Calculated properties

[PBEsol] Rh2NiSn (Fm-3m), (110) surface, 4.3 Å film: net spin moment = 0.42 μB per atom
[PBEsol] IrCo2 (C2/m), (001) surface, 11.6 Å film: net spin moment = 1.15 μB per atom
[AM05] Nb₂TiVS₆O₂ (C2/m): net spin moment = 0.17 μB per atom
[LDA] Hf-Co-Ag compound Hf₄CoAg (P4/mmm), (110) face, thickness t = 8.9 Å: net spin moment = 0.00 μB per atom